At the ωB97M-V//r2SCAN+rVV10 level, the reaction Mo(cht)(CO)2* + H2 → Mo(cht)(CO)(H2)* + CO (with further changes of bonds) on amorphous HfO2 (6.7 OH·nm⁻²) following chemisorption of Mo(cht)(CO)3 as Mo(cht)(CO)2* + CO (1.19 nm² cell) (remark: not checked against measurements; one patch of a glass that a learned potential made; the precursor's own reaction is doubtful; the reference surface relaxed to a lower form; the surface rearranged as it relaxed) shows a reaction energy (from the separated reactants to the adsorbed products) of 0.93 eV.